Calculated properties

H_i defect in amorphous In-Ga-Zn oxide, cation ratio In:Ga:Zn = 2:2:1, mean over O sites bonded to 1 In + 1 Ga + 2 Zn | r2SCAN meta-GGA (remark: a learned potential made the glass; not checked against measurements) | energy referenced to the average over O sites, charge +1 0.03 eV
a-Ga2O3 containing one V_O, mean over O sites bonded to 4 Ga | r2SCAN meta-GGA (remark: a learned potential made the glass; not checked against measurements) | energy referenced to the average over O sites, charge +2 -0.35 eV
oxygen vacancy in amorphous In–Ga–Zn–O (In:Ga:Zn = 5:1:3), mean over O sites bonded to 2 In + 2 Zn | r2SCAN meta-GGA (remark: a learned potential made the glass; not checked against measurements) | energy referenced to the average over O sites, charge +2 -0.01 eV
H_i in a-InGaZnO4, mean over O sites bonded to 1 In + 2 Ga | r2SCAN meta-GGA (remark: a learned potential made the glass; not checked against measurements) | energy referenced to the average over O sites, charge +1 0.09 eV
oxygen vacancy in amorphous mixed In–Ga oxide, metal ratio In:Ga = 1:5, mean over O sites bonded to 3 Ga | r2SCAN meta-GGA (remark: a learned potential made the glass; not checked against measurements) | energy referenced to the average over O sites, charge +2 0.01 eV
H_i defect in amorphous In-Ga-Zn oxide, cation ratio In:Ga:Zn = 1:2:1, mean over O sites bonded to 1 Ga + 2 Zn | r2SCAN meta-GGA (remark: a learned potential made the glass; not checked against measurements) | energy referenced to the average over O sites, charge +1 -0.26 eV
oxygen vacancy in amorphous In–Ga–Zn–O (In:Ga:Zn = 1:4:1), mean over O sites bonded to 2 In + 1 Ga | r2SCAN meta-GGA (remark: a learned potential made the glass; not checked against measurements) | energy referenced to the average over O sites, charge +2 0.00 eV
H_i defect in amorphous In-Ga-Zn oxide, cation ratio In:Ga:Zn = 1:3:2, mean over O sites bonded to 1 In + 1 Ga + 2 Zn | r2SCAN meta-GGA (remark: a learned potential made the glass; not checked against measurements) | energy referenced to the average over O sites, charge +1 0.08 eV
H at an interstitial site in amorphous Ga-Zn oxide (Ga:Zn = 5:1 at. ratio), mean over O sites bonded to 4 Ga | r2SCAN meta-GGA (remark: a learned potential made the glass; not checked against measurements) | energy referenced to the average over O sites, charge +1 0.32 eV
interstitial H in amorphous In-Ga oxide (In:Ga = 1:1), mean over O sites bonded to 3 In | r2SCAN meta-GGA (remark: a learned potential made the glass; not checked against measurements) | energy referenced to the average over O sites, charge +1 -0.29 eV
oxygen vacancy in amorphous In–Ga–Zn–O (In:Ga:Zn = 2:1:2), mean over O sites bonded to 1 In + 2 Zn | r2SCAN meta-GGA (remark: a learned potential made the glass; not checked against measurements) | energy referenced to the average over O sites, charge +2 0.10 eV
oxygen vacancy in amorphous In–Ga–Zn–O (In:Ga:Zn = 2:1:3), mean over O sites bonded to 1 In + 2 Zn | r2SCAN meta-GGA (remark: a learned potential made the glass; not checked against measurements) | energy referenced to the average over O sites, charge +2 -0.02 eV
H_i defect in amorphous In-Ga-Zn oxide, cation ratio In:Ga:Zn = 4:2:3, mean over O sites bonded to 1 In + 2 Ga | r2SCAN meta-GGA (remark: a learned potential made the glass; not checked against measurements) | energy referenced to the average over O sites, charge +1 0.12 eV
H_i defect in amorphous In-Ga-Zn oxide, cation ratio In:Ga:Zn = 3:1:1, mean over O sites bonded to 2 In + 1 Ga + 1 Zn | r2SCAN meta-GGA (remark: a learned potential made the glass; not checked against measurements) | energy referenced to the average over O sites, charge +1 0.12 eV
oxygen vacancy in amorphous mixed Ga–Zn oxide, metal ratio Ga:Zn = 2:1, mean over O sites bonded to 2 Ga + 1 Zn | r2SCAN meta-GGA (remark: a learned potential made the glass; not checked against measurements) | energy referenced to the average over O sites, charge +2 0.07 eV
H_i defect in amorphous In-Ga-Zn oxide, cation ratio In:Ga:Zn = 2:3:1, mean over O sites bonded to 3 In + 1 Ga | r2SCAN meta-GGA (remark: a learned potential made the glass; not checked against measurements) | energy referenced to the average over O sites, charge +1 0.27 eV
H at an interstitial site in amorphous Ga-Zn oxide (Ga:Zn = 1:5 at. ratio), mean over O sites bonded to 2 Ga + 1 Zn | r2SCAN meta-GGA (remark: a learned potential made the glass; not checked against measurements) | energy referenced to the average over O sites, charge +1 0.21 eV
an O vacancy in amorphous In-Ga-Zn oxide (In:Ga:Zn = 5:1:6), mean over O sites bonded to 3 In + 1 Ga | r2SCAN meta-GGA (remark: a learned potential made the glass; not checked against measurements) | energy referenced to the average over O sites, charge +2 -0.06 eV
interstitial H in amorphous In-Ga oxide (In:Ga = 3:1), mean over O sites bonded to 3 In | r2SCAN meta-GGA (remark: a learned potential made the glass; not checked against measurements) | energy referenced to the average over O sites, charge +1 -0.29 eV
H_i defect in amorphous In-Ga-Zn oxide, cation ratio In:Ga:Zn = 10:1:1, mean over O sites bonded to 3 In + 1 Zn | r2SCAN meta-GGA (remark: a learned potential made the glass; not checked against measurements) | energy referenced to the average over O sites, charge +1 0.10 eV